First-principles data

compound; case; theory; remark; shortest bond from adsorbate S to surface Ta [Å]; shortest bond from adsorbate F to surface Ta [Å]
SF₆/cubic TaN(100) adsorption system (bare surface, distorted); coverage 0.65 per nm², reacted: split into SF2 (on Ta) and 4 × F (on Ta), 4 S-F bonds opened; r2SCAN+rVV10; "the thin slab distorts; the surface is metastable, as it has a lower form"; 2.57; 1.90